Calculated properties

1. YFePoO₆ (space group P-31c): r2SCAN+U O 2p orbital occupancy per atom 5.0, band center ε_2p − E_VBM of occupied O states -2.29 eV
2. Ba₂SrMg (space group P4/mmm): r2SCAN L* 74, redness (a*) 8, CIE 1976 b* coordinate 2, CIELAB chroma C* 8
3. In₃PuS₆ (space group P2₁/m): r2SCAN S 3p orbital occupancy per atom 4.6, band center ε_3p − E_VBM of occupied S states -3.02 eV
4. CuNiMnS4 (space group Imma): HSE06 calculated Eg 0.0 eV
5. Ti₅MoIn₂ (space group I4/mmm): r2SCAN first-neighbor distance r(Ti–Mo) 2.76 Å, NN Ti–Ti separation 2.76 Å, first-neighbor distance r(Ti–In) 2.94 Å
6. ADP (NH₆PO₄) (space group I-42d): r2SCAN O 2p orbital occupancy per atom 5.0, band center ε_2p − E_VBM of occupied O states -2.43 eV
7. La₃AlO₆ (space group Cmc2₁): r2SCAN Pugh ratio (K/G) 2.54, speed of longitudinal sound waves 5.75 km/s, transverse sound velocity 2.92 km/s, Debye sound velocity vD 3.27 km/s, Debye characteristic temperature 390 K, minimum phonon thermal conductivity 1.0 W/(m K)
8. MgPt₅P (space group P4/mmm): r2SCAN magnesium electric field gradient (Vzz) 0.11 ×10²¹ V/m², EFG asymmetry parameter η at the Mg site 0.00, size of the Mg NMR quadrupolar coupling CQ 0.514 MHz, highest pure quadrupole resonance frequency of magnesium 0.154 MHz, phosphorus electric field gradient (Vzz) 1.59 ×10²¹ V/m², EFG asymmetry parameter η at the P site 0.00
9. NaLiCe₂Br₈ (space group P2/m): r2SCAN+U first-neighbor distance r(Li–Br) 2.77 Å, first-neighbor distance r(Ce–Br) 2.87 Å, first-neighbor distance r(Na–Br) 2.97 Å
10. SrPd5P2 (space group Immm): r2SCAN Fermi-level DOS projected onto Sr 4d orbitals (per eV per Sr atom) 0.44, Fermi-level DOS projected onto Pd 4d orbitals (per eV per Pd atom) 0.53, Fermi-level DOS projected onto P 3p orbitals (per eV per P atom) 0.79
11. Sr6Fe5O15 (space group P1): r2SCAN+U C44 61.8 GPa, C55 62.8 GPa, C66 66.2 GPa, C14 13.6 GPa, C15 10.9 GPa, C16 12.1 GPa
12. ScHf₂Ni₄Si₄ (space group Immm): r2SCAN imaginary part of the dielectric constant due to interband transitions at 0.5 eV 31, imaginary part of the dielectric constant due to interband transitions at 0.75 eV 25, imaginary part of the dielectric constant due to interband transitions at 1 eV 22, imaginary part of the dielectric constant due to interband transitions at 1.25 eV 24, imaginary part of the dielectric constant due to interband transitions at 1.5 eV 22, imaginary part of the dielectric constant due to interband transitions at 2 eV 20
13. MnFe3O5 (space group Cmcm): r2SCAN site-averaged manganese spin moment (each site's share of the whole spin) 4.59 μ_B
14. AgScHfS₄ (space group Imma): r2SCAN average Bader volume per Ag atom 21.9 Å³, average Bader volume per Sc atom 10.2 Å³, average Bader volume per Hf atom 12.3 Å³, average Bader volume per S atom 27.2 Å³
15. Pr21Fe8C12Bi7 (space group Fm-3m): r2SCAN reflectance at 450 nm 44 %, reflectance at 550 nm 39 %, reflectance at 633 nm 40 %, reflectance at 650 nm 40 %
16. C₂₀H₁₄F₄N₄O₂ (space group P-1): r2SCAN+rVV10 first-neighbor distance r(H–N) 1.02 Å, first-neighbor distance r(C–H) 1.08 Å, first-neighbor distance r(C–O) 1.23 Å, first-neighbor distance r(C–N) 1.33 Å, first-neighbor distance r(C–F) 1.34 Å, NN C–C separation 1.38 Å